Computed values

amorphous fluorinated silicon oxide (SiOF) with 7 at.% fluorine (simulation cell Si36F8O68), reaction Si-O + H2O → Si-OH + H-O of one molecule with one Si-O bond, single bond of length 1.62 Å chosen for a low saddle-point energy, nearest neighbours 1 F and 3 O for the attacked Si and 2 Si for the leaving O, angle at the latter 135° by transition-state theory on r²SCAN+rVV10 (remark: not checked against measurements; the glass is a bond-switching model; no tunnelling or back reaction) -> log10 prefactor (s⁻¹, incl. ZPE term, 25 °C) 12.5, decadic logarithm of the rate coefficient in s⁻¹ for a molecule in the site neighbouring the bond at 400 °C 4.0, log10 of the reaction rate per bond in s⁻¹ at 400 °C, in equilibrium with the gas at 1 bar 0.4, log10 prefactor (s⁻¹, incl. ZPE term, 400 °C) 11.6, decadic logarithm of the rate coefficient in s⁻¹ for a molecule in the site neighbouring the bond at 900 °C 6.9, log10 of the reaction rate per bond in s⁻¹ at 900 °C, in equilibrium with the gas at 1 bar 2.4
dissociative attachment process e + IrOI → O⁻ + IrI in the gas phase by PBE0-D3(BJ)//ωB97X-D3(BJ) (remark: not checked against measurements; a ground state's spin is unsure) -> 0 K thermochemical threshold energy 3.41 eV